{"formula": "NiNbHfSi2 (010) surface", "sg": "C2/m", "case": "7.6 Å film", "xc": "r2SCAN+rVV10", "surface energy per unit area [J m⁻²]": 2.78}
{"formula": "InAuSTe", "sg": "Cm", "xc": "r2SCAN", "atomic volume [Å3/atom]": 29.5}
{"formula": "Mn2Sc2CSi2", "sg": "I4/mmm", "xc": "r2SCAN", "remark": "doubtful", "electronic DOS in a window of about ±0.4 eV centered on the Fermi energy [states/eV per atom]": 0.660}
{"formula": "In3RhIr2Ti2Zr", "sg": "Amm2", "xc": "r2SCAN", "ΔE_mix vs. P-62m Zr3Ir2RhIn3 and P-62m Ti3Ir2RhIn3 [meV atom⁻¹]": 13.29}
{"formula": "Sc2PTe2", "sg": "R-3m", "xc": "rVV10", "electronic DOS in a window of about ±0.2 eV centered on the Fermi energy [states/eV per atom]": 0.522, "Hill shear modulus [GPa]": 13.99, "polycrystalline Young's modulus (Hill) [GPa]": 37.47, "stiffness matrix element C11 [GPa]": 69.35, "stiffness matrix element C12 [GPa]": 41.73, "stiffness matrix element C13 [GPa]": 25.21}
{"formula": "Hf2Ge", "sg": "I4/mcm", "case": "Sc_Hf, 1 in 16", "xc": "PBEsol", "electronic DOS in a window of about ±0.4 eV centered on the Fermi energy [states/eV per atom]": 0.525}
{"formula": "IrCaO3", "sg": "P6322", "case": "Rh_Ir, 1 in 6", "xc": "LDA", "electronic DOS in a window of about ±0.4 eV centered on the Fermi energy [states/eV per atom]": 0.437}
{"formula": "CoLa2Ba (11-20) surface", "sg": "P-3m1", "case": "10.1 Å film", "xc": "r2SCAN", "work function [eV]": 2.58}
{"formula": "BaSrZn2SiSn", "sg": "P3m1", "xc": "r2SCAN+SOC", "remark": "doubtful: it includes the strain energy of another functional's geometry", "formation energy from the elements [eV atom⁻¹]": -0.54}
{"formula": "FeAlCu2S4", "sg": "I-4", "xc": "PBEsol+DMFT", "maximum long-time d-shell magnetic moment in the paramagnetic phase [μ_B]": 3.274, "highest instantaneous on-site magnetic moment of the d electrons [μ_B]": 3.368}
{"formula": "ZnMg2N2 (100) surface", "sg": "C2/m", "case": "13.9 Å film", "xc": "r2SCAN", "average nearest-neighbor distance ⟨dNN⟩ [Å]": 1.941, "slab thickness between the outermost nuclei [Å]": 13.09, "minimum interatomic distance [Å]": 1.794}
{"formula": "YMg15", "sg": "P-6m2", "case": "Li_Mg (site 5 of 5), 1 in 30", "xc": "HISS", "electronic DOS in a window of about ±0.4 eV centered on the Fermi energy [states/eV per atom]": 0.385}